## Ti2ZnGe [P4/mmm, no. 123]
DFT-r2SCAN results
remark: without LO-TO splitting
highest optical phonon frequency at Γ: 331 1/cm